RPBE run on Ni2AuSn4 (space group R-3m) (remark: not checked against measurements) finished: aa component of the squared intraband plasma frequency, (ħω_p,aa)² = 35.4 eV², (ħω_p,c)² = 16.9 eV²